Simulation summary

## AlN, Si atom occupying a N lattice site (Si_N), q = -1
HSE06 results
on-site spring constant k_min of silicon in the most compliant direction: 22.8 eV/Å²
on-site force constant of Si along the intermediate principal axis: 24.0 eV/Å²
Si self-force constant along the stiffest principal axis: 24.0 eV/Å²